DFT results

1. KMgP (P4/nmm, tetragonal): r²SCAN average volume per atom 24.8 Å3/atom